DFT results

r²SCAN run on monoclinic Hf₃Zr₂Sb₂ (C2/m) finished: colour CIELAB (L*) = 75, colour CIELAB (a*) = 1, colour CIELAB (b*) = 2, colour CIELAB (C*) = 3
r²SCAN run on rhombohedral ThPu₂C₂ (R-3m) finished: colour CIELAB (L*) = 73, colour CIELAB (a*) = 4, colour CIELAB (b*) = 7, colour CIELAB (C*) = 8
r²SCAN run on cubic HfMnCu₄ (F-43m) finished: colour CIELAB (L*) = 80, colour CIELAB (a*) = 0.00, colour CIELAB (b*) = 7, colour CIELAB (C*) = 7
r²SCAN+rVV10 run on rhombohedral TiSe₂ (titanium(IV) selenide) (R-3m) finished: colour CIELAB (L*) = 62, colour CIELAB (a*) = 19, colour CIELAB (b*) = 8, colour CIELAB (C*) = 21
r²SCAN run on orthorhombic Ir₄ZnB₃ (Pmmm) finished: colour CIELAB (L*) = 71, colour CIELAB (a*) = 2, colour CIELAB (b*) = -2, colour CIELAB (C*) = 3
r²SCAN+rVV10 run on rhombohedral Y₈PtGe₃Te₄ (R-3m) finished: colour CIELAB (L*) = 65, colour CIELAB (a*) = 5, colour CIELAB (b*) = 0.00, colour CIELAB (C*) = 5
r²SCAN run on Sc6GaSn2 (P-62m) finished: colour CIELAB (L*) = 75, colour CIELAB (a*) = 4, colour CIELAB (b*) = 6, colour CIELAB (C*) = 7
r²SCAN+rVV10 run on rhombohedral Y₈AsTe₄S₃ (R-3m) finished: colour CIELAB (L*) = 67, colour CIELAB (a*) = 2, colour CIELAB (b*) = 17, colour CIELAB (C*) = 17